First-principles data

| crystal | space group | functional | remark | formation energy [eV/atom] |
|---|---|---|---|---|
| CoCuSn2 | I-4m2 | hybrid DFT (HSE06) | doubtful | 0.22 |